Simulation summary

| Compound | Case | Method | Remark | Valence-band maximum relative to that of the wurtzite phase, aligned at the anions [eV] | Shift of the conduction band minimum from its wurtzite-phase value, referenced to the anions [eV] |
|---|---|---|---|---|---|
| nonpolar layered hexagonal AlN in which the layers are held flat, zinc substitutes for 12.5% of the cations and 4.17% of the nitrogen sites are left empty to compensate | no applied stress, one SQS realization with cell contents Al<sub>42</sub>Zn<sub>6</sub>N<sub>46</sub> | HSE06 on r2SCAN+rVV10 geometries | not checked against measurements | 0.74 | -0.12 |
| zinc blende ZnO co-doped with 4.17% Na and 4.17% Sc on the cation sites | no applied stress, one SQS realization with cell contents Zn<sub>44</sub>Na<sub>2</sub>Sc<sub>2</sub>O<sub>48</sub> | HSE06 on r2SCAN+rVV10 geometries | not checked against measurements | 0.37 | -0.14 |
| zinc blende AlN co-doped with 8.33% Ca and 8.33% Si on the cation sites | no applied stress, one SQS realization with cell contents Al<sub>40</sub>Ca<sub>4</sub>Si<sub>4</sub>N<sub>48</sub> | HSE06 on r2SCAN+rVV10 geometries | not checked against measurements | 0.17 | -0.78 |
| zinc blende Al0.67Sc0.33N with P on 8.33% of the anion sites | no applied stress, one SQS realization with cell contents Al<sub>32</sub>Sc<sub>16</sub>P<sub>4</sub>N<sub>44</sub> | HSE06 on r2SCAN+rVV10 geometries | not checked against measurements | 0.18 | -0.24 |